DFT results

compound & space group & system & theory & remark & result & expt. \\
\hline
Pt7Ni5 & P4/mmm, No. 123 & - & r²SCAN & - & D_calc 16.97 g cm⁻³; formation energy ΔEcp relative to the most competing phases 10 meV per atom; cohesive energy 5.37 eV per atom; density of states at the Fermi energy 0.97 per eV per atom & - \\
CuFeGe & Pbcm, No. 57 & - & r²SCAN & - & cell volume per atom 13.0 Å3/atom & - \\
ZnPdMn & P4/mmm, No. 123 & - & r²SCAN & - & cell volume per atom 14.3 Å3/atom & - \\
HgW6O18 & Pmc21 & - & HSE06 & - & computed SOC-corrected band gap 0.72 eV; D_calc 7.28 g cm⁻³; formation energy ΔEcp relative to the most competing phases 29 meV per atom & - \\
MgB4ON4 & P3m1, No. 156 & - & HSE06 & - & computed smallest direct gap 6.89 eV & - \\
ZnGeO3 ilmenite & - & - & HSE06 & - & computed band gap 4.37 eV & - \\
Sc3AsSe6 & C2/c, No. 15 & - & r2SCAN+rVV10 & - & cell volume per atom 24.4 Å3/atom & - \\
Ta5MnPb4LiS11 & R3m, No. 160 & - & r²SCAN & - & D_calc 7.87 g cm⁻³; formation energy ΔEcp relative to the most competing phases 23 meV per atom; cohesive energy 5.09 eV per atom; density of states at the Fermi energy 0.23 per eV per atom & - \\
GaBa2Se3 & P21, No. 4 & - & r2SCAN+rVV10 & - & formation energy -1.82 eV per atom & - \\
Zn4VTi & F-43m, No. 216 & - & r²SCAN & - & magnetic moment 0.45 μB per atom & - \\
full-Heusler SnZrNi2 & - & compare: mixture & LDA against the same mixture relaxed again & - & ΔE_LDA vs. competing-phase mixture 57 meV per atom & - \\
TiNiSiO5 & Pnnm, No. 58 & - & r2SCAN+U & - & cell volume per atom 12.1 Å3/atom & - \\
Sc3Li2AsS4 & R-3m, No. 166 & - & r²SCAN & - & shear modulus μ 37 GPa; Young's modulus 92 GPa & - \\
Ni20Co3B6 & Fm-3m, No. 225 & double counting: fixed, bands: r2scan, kelvin: 600 & r2SCAN+DMFT at 600 K with a fixed double counting & - & magnetic-ion character at the poorer band edge in DMFT, set to 0 if gapless or if a wide band determines the gap 0.00 %; DMFT average long-lived local moment per Co atom 1.35 μ_B & - \\
As & R-3m, No. 166 & (0001) surface plane & r2SCAN+rVV10 & - & electron work function 4.33 eV & As (amorphous): work function 4.66 eV (300 K, photoelectric emission) \\
LiLaTc2O6 & R3 & - & HSE06 & - & computed band gap 2.59 eV & - \\
Ga2ZnSiN4 & Pc, No. 7 & - & r²SCAN & - & magnetic moment 0.00 μB per atom & - \\
Ni2InAlO5 & P-1 & - & r2SCAN+U & the magnetic order is undecided & magnetization 0.24 T & - \\
Ga2BiO5 & Pc, No. 7 & - & r2SCAN+rVV10 & - & D_calc 7.84 g cm⁻³; formation energy ΔEcp relative to the most competing phases 42 meV per atom; cohesive energy 4.60 eV per atom & - \\
AlN & Fm-3m, No. 225 & - & r²SCAN & - & formation energy -1.46 eV per atom & AlN (P63mc): formation enthalpy -1.66 eV/atom (298 K) \\
CoLaSr2O5 & P4/nmm, No. 129 & - & r2SCAN+U & - & cell volume per atom 13.9 Å3/atom & - \\
CoOF & Pmn21, No. 31 & - & r²SCAN & - & bulk modulus B0 158 GPa & - \\
BiSc3O6 & Ia-3 & - & r2SCAN+rVV10 & - & cell volume per atom 13.0 Å3/atom & - \\
As4Se3S3 & P31m & (10-10) surface & r2SCAN+rVV10 & - & specific surface energy 0.25 J/m^2 & - \\
Mo5O14Cl2 & Cm, No. 8 & - & r²SCAN & - & formation energy -1.94 eV per atom & - \\
Ca2La4Ni3N6 & I4mm & - & r²SCAN & - & cell volume per atom 16.7 Å3/atom & - \\
MoO3 & P21/c, No. 14 & - & r2SCAN+rVV10 & - & D_calc 4.97 g cm⁻³; cohesive energy 5.69 eV per atom & MoO3 (Pnma): density 4.7 g/cm³ (298 K); MoO3 (rhombic, Pnma): cohesive energy 5.5367 eV per atom (0 K) \\
FeMn3BaF11 & R3, No. 146 & - & r²SCAN & - & shear modulus μ 17 GPa; Young's modulus 43 GPa & - \\
Mn3CSb & R-3m & - & r²SCAN & - & formation energy -0.09 eV per atom & - \\
AlNiCo3Si3 & Pm, No. 6 & (101) surface plane & r²SCAN & - & specific surface energy 2.00 J/m^2 & - \\
Bi2CoSnO6 & C2/c & - & r2SCAN+U+rVV10 & - & D_calc 8.65 g cm⁻³ & - \\
Pd2Ca2O5 & Pnma, No. 62 & - & r²SCAN & - & formation energy -1.74 eV per atom & - \\